Calculated properties

A Be-for-C substitution (Be$_{\mathrm{C}}$) in 4H-silicon carbide (4H polytype, quasi-cubic (k) C site, charge +4, Be relaxed off the site, like an interstitial beside a vacancy) was studied in r2SCAN, where its d(Be–Si) for the 6th closest Si atom among the neighbours of Be and of its initial site equals 2.40 Å, its radial force constant for the 6th shortest Be–Si contact (counting Si atoms neighbouring Be or its unrelaxed site) equals 2.6 eV/Å², its d(Be–Si) for the 7th closest Si atom among the neighbours of Be and of its initial site equals 4.00 Å and its radial force constant for the 7th shortest Be–Si contact (counting Si atoms neighbouring Be or its unrelaxed site) equals 1.1 eV/Å².